crystal; space group; system; functional; RPBE adsorption energy of H [eV]
PuPt5; P6/mmm; (10-10) surface; RPBE; -0.74
tetragonal MgAl(101) slab; P4/mmm, No. 123; -; RPBE; -0.04
hexagonal Zr5GeSb3(10-10) slab; P63/mcm, No. 193; -; RPBE; -0.89
hexagonal Ru5Ir(0001) slab; P-62m, No. 189; -; RPBE; -0.52